DFT results

At the r2SCAN+D3(BJ)+SOC level, Hf substituting for Sc in CaScZn4 (F-43m) (1 in 4) shows a density of states N(E) averaged over approximately EF ± 0.4 eV of 0.486 states/eV per atom.

At the DFT (PBEsol) level, a neutral Ti-on-Nb antisite in TiNbMo6 (Amm2) (32-atom cell, from the pure elements) shows a defect formation enthalpy ΔHf of -0.1 eV.

At the HSE06 hybrid DFT level, a (1 1 0)-oriented tetragonal InFeHf2 surface (P4/mmm) (6.4 Å thin film) shows a WF of 4.2 eV.

At the r2SCAN meta-GGA level, a neutral Ca vacancy in CaRu2P2 (I4/mmm) (25-atom cell, from the pure elements) shows a defect formation enthalpy ΔHf of 3.2 eV.

At the PET-OMAD-S (machine-learned potential) level, tetragonal Pt3RhLa2Si4 (P-4m2) shows a bulk elastic modulus of 145 GPa.

According to DFT-LDA, orthorhombic LuYCsBr7 (Amm2) (remark: doubtful: it includes the strain energy of another functional's geometry) has a CsY2Br7–CsLu2Br7 mixing energy (Cmmm endmembers as reference) of 1.126 meV per atom.

According to vdW-DF-cx, orthorhombic SnNiCuAg (Ama2) (remark: doubtful: it includes the strain energy of another functional's geometry) has an enthalpy of formation of 0.0 eV/atom.

At the DFT (PBEsol) level, a substitutional Mo impurity at the Ti site (MoTi) (16-fold site) in cubic Ni2Ti4O (Fd-3m) (1/16 substitution) shows a density of states N(E) averaged over approximately EF ± 0.4 eV of 1.011 states/eV per atom, a spin polarization near EF of 2.28 % and a maximum spin magnetic moment on a single atom of 0.142 Bohr magnetons.